non-crystalline InGaZnO4, O atom (bonded to 1 In, 1 Ga and 1 Zn at 1.82 to 2.12 Å), defect-free, melt-quenched sample 8 by HSE06 on r²SCAN geometries (remark: such values missed their lab check; a learned potential made the glass) -> ¹⁷O quadrupole coupling constant (C_Q) 4.76 MHz
NO-covered Mo(110), supercell area of 1.12 nm² by RPBE//rev-vdW-DF2 (remark: at best metastable in rev-vdW-DF2; lies above a mixture of thinner and denser layers in rev-vdW-DF2) -> ΔE_ads per adsorbate (mean, 15.2 nm^-2, negative = exothermic) -1.64 eV
dissociative electron ionisation of an isolated BH2(NH3) molecule into BH2⁺, neutral NH3 and 2 outgoing electrons by CCSD(T)//ωB97X-D3(BJ) (remark: not checked against measurements) -> thermochemical onset at 0 K 9.49 eV
Mn at the Σ11 (332)[1-10] symmetric tilt grain boundary in fcc Cu, most stable site, one solute atom per 1.20 nm² by r2SCAN -> smallest Mn-Cu spacing around the Mn solute 2.54 Å, Bader charge on the Mn solute atom 0.75 e, Hirshfeld magnetic moment of the manganese solute 4.07 Bohr magnetons, manganese solute atomic volume from Voronoi analysis 13.5 Å³